Calculated properties

| Compound | Case | Theory | Remark | Standard deviation of the full EPR spectrum due to In, Ga and H hyperfine splittings [mT] | Square root of the second central moment of the full EPR spectrum due to In, Ga and H hyperfine interactions without the nucleus contributing most [mT] | Spin-density participation ratio normalised to a cell of about 170 atoms |
|---|---|---|---|---|---|---|
| amorphous InGaZnO4 | interstitial H (charge 0; as H on metal; nearest metals Zn at 1.7 Å, In at 1.9 Å, Ga at 2.8 Å, Zn at 2.8 Å and In at 2.9 Å) | HSE06 on r2SCAN geometries | not checked against measurements; a learned potential made the glass; the structure isn't a minimum in HSE06; this form is never the stable one in HSE06 | 21.0 | 14.5 | 0.052 |